NaFePt2 in Pnma by DFT (r2SCAN) → formation energy -0.10 eV per atom
ScRh5Al7 in Imm2 by DFT (PBEsol) → formation energy -0.76 eV per atom
Co7Mg4P6 in Im-3m by DFT (r2SCAN) → bulk modulus 163 GPa
Mg3Ru2 in P4/mbm by DFT (r2SCAN) → density 5.31 g/cm³, energy above competing phases 269 meV/atom, cohesive energy 3.41 eV/atom, states at Fermi level 0.27 per eV per atom
Al7Zr2Ba2As in P-3m1 by DFT (PBEsol) → net magnetic moment 0.00 μB per atom
In6Hg3AuAg18 in P63/m by DFT (r2SCAN) → bulk modulus 87 GPa
strontia in P-3m1 by DFT (r2SCAN) → density 5.02 g/cm³, energy above competing phases 20 meV/atom, cohesive energy 5.27 eV/atom [observed: SrO (Fm-3m): cohesive energy 239.8 kcal/mol (atomization energy per formula unit); SrO (rock salt, Fm-3m): density 4.99 g/cm³ (300 K, X-ray density)]
RbBa2IO6 in R-3 by DFT (r2SCAN) → formation energy -1.89 eV per atom